Simulation summary

formula & symmetry & case & functional & remark & result & measured \\
\hline
PbHg2Zr4N3 & P-3m1 & - & r2SCAN & - & density 10.01 g/cm³; cohesive energy 5.30 eV/atom; states at Fermi level 0.39 per eV per atom & - \\
monoclinic Pd2InAl & P21 & - & LDA & - & magnetic moment 0.00 μB per atom & - \\
Si grown at 1200 °C and doped with B to 10^20.16 cm⁻³ & - & - & VASP (PBEsol with hybrid band edges) & - & log10 of the holes per cm³ 20.16; log10 of the compensating charge per cm³ 14.23; log10 of the solubility per cm³ 19.95; supersaturation 0.123 eV & - \\
trigonal SiO2 & P3121 & - & r2SCAN+rVV10 & - & density 2.71 g/cm³; cohesive energy 6.56 eV/atom & density = 2.65 g/cm³ (β-quartz (low-temperature form, trigonal), 293 K), cohesive energy = 6.41 eV per atom (α-quartz) \\
tetragonal Sr2Sm8S9F10 & I4/mmm & - & r2SCAN & - & volume 17.6 Å³ per atom & - \\
orthorhombic KAg3SnS4 & I222 & - & r2SCAN & - & formation energy -0.52 eV per atom & - \\
rhombohedral CdHfO3 & R3c & - & r2SCAN & - & formation energy -2.77 eV per atom & - \\
Zn4Ga & P-3m1 & - & PET-OMat, on slabs that it relaxed and DFT didn't & - & mean surface energy of the equilibrium shape, from slabs that a learned potential alone relaxed 0.44 J/m²; share of the equilibrium shape on its main form of face, from slabs that a learned potential alone relaxed 44 %; flatness of the equilibrium shape, from slabs that a learned potential alone relaxed 1.32; elongation of the equilibrium shape, from slabs that a learned potential alone relaxed 1; sphericity of the equilibrium shape, from slabs that a learned potential alone relaxed 0.90 & - \\
SnSe containing 10^18.68 Li atoms/cm³, grown at 340 °C and anion richness 1 (0 = anion-poor, 1 = anion-rich) & - & - & our DFT code (r2SCAN) & an upper limit & log10 of the compensating charge per cm³ 12 & - \\
c-BN & - & - & r2SCAN+rVV10 & - & density 3.51 g/cm³; energy above competing phases 23 meV/atom; cohesive energy 6.94 eV/atom & density = 3.47 g/cm³ (cubic, 298 K), cohesive energy = 309 kcal/mol (cubic, four-coordinate structure) \\
orthorhombic RbHS & Pnma & - & r2SCAN & - & density 2.47 g/cm³; energy above competing phases -149 meV/atom; cohesive energy 2.92 eV/atom & - \\
tetragonal HfAu2 & I4/mmm & - & r2SCAN+rVV10 & - & density 17.50 g/cm³; cohesive energy 5.38 eV/atom; states at Fermi level 0.36 per eV per atom & - \\
TiW2B4 & Immm & - & r2SCAN & - & volume 9.5 Å³ per atom & - \\
CuAlS2 (dopant: P, doping density: 10^15/cm³, growth: 350 °C at anion share 1 and Cu share 0.86) & - & - & VASP (PBEsol with hybrid band edges) & - & log10 of the compensating charge per cm³ 15.43; supersaturation 0.229 eV & - \\
ilmenite NaNbO3 & - & - & r2SCAN+rVV10 & - & formation energy -2.77 eV per atom & NaNbO3 (orthorhombic, Pbcm): formation enthalpy = -1287 kJ/mol (298 K) \\
monoclinic Ba2ZnCl6 & P21 & - & r2SCAN & - & volume 28.1 Å³ per atom & - \\
Cu with 0.39% Zr, 30 nm grains and Σ5(310) boundaries & - & - & PBE & - & activation energy of the metal in the covered boundary 1.36 eV; segregation energy -1.80 eV & - \\
Pb2OS & P4/nmm & (001) surface & DD-RSH-CAM, with the vacuum from r2SCAN+rVV10 & - & ionisation energy by DD-RSH-CAM 4.76 eV; electron affinity by DD-RSH-CAM 2.59 eV & - \\
NaCaSb & F-43m & interstitial H & the study of a defect (r2SCAN+rVV10, against HSE06's band edges) & - & defect's formation energy in mid-gap, under the growth that favours it 1.58 eV & - \\
Hf3P2 & Pnma & - & r2SCAN & - & formation energy -1.26 eV per atom & - \\
L1_2 phase of Nb3In with In richness equal to 1 & - & - & PBE surface energies in the Wulff construction & - & share of the leading facets 85.0 % & - \\
KBa4B3N6 & R-3m & - & r2SCAN & - & formation energy -1.12 eV per atom & - \\
AuCu3-type LuPd3 & - & - & r2SCAN & - & density 12.36 g/cm³; energy above competing phases -156 meV/atom; cohesive energy 5.08 eV/atom; states at Fermi level 0.50 per eV per atom & - \\
tetragonal BaSr2TiO5 & P4/mmm & - & r2SCAN & - & formation energy -3.20 eV per atom & - \\